Calculated properties

Task: estimate the r2SCAN+U result for SrLaNiO4 (Cmcm).
Answer: site moments (Ni) 1.18 μB

Q: What does r2SCAN give for ScMn$_2$Sn$_2$ (I4/mmm)?
A: The site moments (Sc) is -0.08 μB, the site moments (Mn) is 3.92 μB and the site moments (Sn) is -0.08 μB.